Calculations on zirconium triiodide (ZrI₃) (space group Pmmn) with HSE06 yield a calculated band gap of 0.81 eV.
Calculations on TaNaSi₂O₇ (space group Pc) with r2SCAN yield a volume of 13.6 Å³/atom.